Calculated properties

Task: estimate the r2SCAN+rVV10 shifted to the HSE06 gap result for K2CaCdSb2 in P-4m2.
Answer: real part of the refractive index at 589 nm with the electric field perpendicular to c 3.55 and index of refraction for c-polarized light (589 nm) 3.39

Q: What does r2SCAN shifted to the HSE06 gap give for Sn(PO4)(OH) in P-1?
A: The refractive index at 589 nm in a direction 10° from the a axis is 1.66, the refractive index (589 nm, 41° from c) is 1.66 and the n(589 nm) at 24° from the b axis is 1.69.

Q: What does r2SCAN+rVV10 shifted to the HSE06 gap give for C16H16Se2 in P21/c?
A: The refractive index at 589 nm for light polarized along b is 1.85, the refractive index at 589 nm in a direction 35° from the a axis is 1.99 and the refractive index (589 nm, 28° from c) is 2.05.

Q: What does r2SCAN+rVV10 shifted to the HSE06 gap give for K2Zn2Te2S in C2/m?
A: The refractive index (589 nm, 20° from c) is 2.44, the refractive index at 589 nm in a direction 12° from the a axis is 2.47 and the refractive index at 589 nm for light polarized along b is 2.63.

Task: estimate the r2SCAN shifted to the HSE06 gap result for Ag3TaO4 in C2/c.
Answer: refractive index n at 589 nm for polarisation normal to (100) 2.26, refractive index at 589 nm for light polarized along b 2.32 and index of refraction for c-polarized light (589 nm) 2.42

Q: What does r2SCAN shifted to the HSE06 gap give for KBa3RuO6 in R-3c?
A: The real part of the refractive index at 589 nm with the electric field perpendicular to c is 2.23 and the index of refraction for c-polarized light (589 nm) is 2.18.

Task: estimate the r2SCAN+rVV10 shifted to the HSE06 gap result for PaO2I in Cmcm.
Answer: refractive index at 589 nm for light polarized along a 2.15, refractive index at 589 nm for light polarized along b 2.44 and index of refraction for c-polarized light (589 nm) 2.48

Task: estimate the r2SCAN shifted to the HSE06 gap result for ZnZrF6 in R-3.
Answer: real part of the refractive index at 589 nm with the electric field perpendicular to c 1.47 and index of refraction for c-polarized light (589 nm) 1.48

Task: estimate the r2SCAN shifted to the HSE06 gap result for Zn2Fe2OTe3 in P-4m2.
Answer: real part of the refractive index at 589 nm with the electric field perpendicular to c 3.35 and index of refraction for c-polarized light (589 nm) 3.66

Task: estimate the r2SCAN shifted to the HSE06 gap result for RbPu2F7 in Cmmm.
Answer: refractive index at 589 nm for light polarized along a 1.49, refractive index at 589 nm for light polarized along b 1.49 and index of refraction for c-polarized light (589 nm) 1.50

Q: What does r2SCAN shifted to the HSE06 gap give for Tl2FePu3O12 in C2/m?
A: The refractive index at 589 nm nearly normal to the bc plane is 2.66, the refractive index (589 nm, 5° from c) is 2.76 and the refractive index at 589 nm for light polarized along b is 3.42.

Task: estimate the r2SCAN+rVV10 shifted to the HSE06 gap result for Cs2Er2HfTe6 in C2/m.
Answer: refractive index along c* at a wavelength of 589 nm 2.69, refractive index at 589 nm for light polarized along a 3.44 and refractive index at 589 nm for light polarized along b 3.50

Task: estimate the r2SCAN+rVV10 shifted to the HSE06 gap result for TeOF2 in Pnna.
Answer: refractive index at 589 nm for light polarized along a 1.81, refractive index at 589 nm for light polarized along b 1.83 and index of refraction for c-polarized light (589 nm) 1.73

Q: What does r2SCAN+rVV10 shifted to the HSE06 gap give for CsKZrSe3 in C2/c?
A: The refractive index at 589 nm nearly normal to the bc plane is 2.22, the refractive index at 589 nm for light polarized along b is 2.47 and the refractive index (589 nm, 6° from c) is 2.57.

Task: estimate the r2SCAN+rVV10 shifted to the HSE06 gap result for OsO4 in I-42m.
Answer: real part of the refractive index at 589 nm with the electric field perpendicular to c 2.18 and index of refraction for c-polarized light (589 nm) 2.17

Task: estimate the r2SCAN shifted to the HSE06 gap result for Pu2O(PO4)2 in Cmce.
Answer: refractive index at 589 nm for light polarized along a 1.73, refractive index at 589 nm for light polarized along b 2.08 and index of refraction for c-polarized light (589 nm) 1.86

Task: estimate the r2SCAN+rVV10 shifted to the HSE06 gap result for Tl2PdI4 in P4/mmm.
Answer: real part of the refractive index at 589 nm with the electric field perpendicular to c 2.77 and index of refraction for c-polarized light (589 nm) 2.29

Task: estimate the r2SCAN shifted to the HSE06 gap result for Fr2NpF6 in P-3m1.
Answer: real part of the refractive index at 589 nm with the electric field perpendicular to c 1.56 and index of refraction for c-polarized light (589 nm) 1.54

Task: estimate the r2SCAN shifted to the HSE06 gap result for Sc2HfS5 in Cmcm.
Answer: refractive index at 589 nm for light polarized along a 2.70, refractive index at 589 nm for light polarized along b 2.77 and index of refraction for c-polarized light (589 nm) 2.92

Q: What does r2SCAN+rVV10 shifted to the HSE06 gap give for Sr3SbP in Pnma?
A: The refractive index at 589 nm for light polarized along a is 3.62, the refractive index at 589 nm for light polarized along b is 3.49 and the index of refraction for c-polarized light (589 nm) is 3.39.

Task: estimate the r2SCAN+rVV10 shifted to the HSE06 gap result for Cs2GdScSe4 in P-3m1.
Answer: real part of the refractive index at 589 nm with the electric field perpendicular to c 2.61 and index of refraction for c-polarized light (589 nm) 2.45

Task: estimate the r2SCAN+rVV10 shifted to the HSE06 gap result for C20H14Cl2 in P21/c.
Answer: refractive index at 589 nm for light polarized along b 1.83, refractive index at 589 nm in a direction 27° from the a axis 2.06 and refractive index (589 nm, 35° from c) 2.37

Task: estimate the r2SCAN+rVV10 shifted to the HSE06 gap result for NaTlCaCl6 in P-31c.
Answer: real part of the refractive index at 589 nm with the electric field perpendicular to c 1.85 and index of refraction for c-polarized light (589 nm) 1.83

Q: What does r2SCAN+rVV10 shifted to the HSE06 gap give for C5H3NOS in P21/c?
A: The refractive index at 589 nm nearly normal to the bc plane is 1.52, the refractive index (589 nm, 9° from c) is 1.97 and the refractive index at 589 nm for light polarized along b is 2.25.

Task: estimate the r2SCAN+rVV10 shifted to the HSE06 gap result for C10H7F3O3 in P-1.
Answer: n(589 nm) at 30° from the b axis 1.50, refractive index (589 nm, 42° from c) 1.79 and refractive index at 589 nm in a direction 40° from the a axis 1.91

Task: estimate the r2SCAN shifted to the HSE06 gap result for LiGdOS in P4/nmm.
Answer: real part of the refractive index at 589 nm with the electric field perpendicular to c 2.29 and index of refraction for c-polarized light (589 nm) 2.20

Task: estimate the r2SCAN+rVV10 shifted to the HSE06 gap result for HgAs in R-3m.
Answer: real part of the refractive index at 589 nm with the electric field perpendicular to c 4.90 and index of refraction for c-polarized light (589 nm) 5.46

Task: estimate the r2SCAN shifted to the HSE06 gap result for BaHgCr2O8 in R-3.
Answer: real part of the refractive index at 589 nm with the electric field perpendicular to c 2.28 and index of refraction for c-polarized light (589 nm) 2.23

Task: estimate the r2SCAN shifted to the HSE06 gap result for CuPdP2O7 in C2.
Answer: refractive index at 589 nm in a direction 27° from the a axis 1.66, refractive index (589 nm, 49° from c) 1.99 and refractive index at 589 nm for light polarized along b 2.01

Task: estimate the r2SCAN shifted to the HSE06 gap+SOC result for Cs5CuBi2 in R-3m.
Answer: real part of the refractive index at 589 nm with the electric field perpendicular to c 3.15 and index of refraction for c-polarized light (589 nm) 3.42

Task: estimate the r2SCAN+rVV10 shifted to the HSE06 gap result for SrB2Se6 in Cmce.
Answer: refractive index at 589 nm for light polarized along a 2.80, refractive index at 589 nm for light polarized along b 2.49 and index of refraction for c-polarized light (589 nm) 2.56

Task: estimate the r2SCAN+rVV10 shifted to the HSE06 gap result for ordered CuI0.5Cl1.5 in Pm.
Answer: refractive index at 589 nm in a direction 33° from the a axis 3.55, refractive index along c* at a wavelength of 589 nm 2.05 and n(589 nm) at 33° from the b axis 5.72